ordered NaIn0.5Ga0.5Se2 [#82] by PBE0-1/3 -> average volume per atom 28 Å^3/atom
Y2BiSbO8 [Cmmm] by BLYP -> average volume per atom 15 Å^3/atom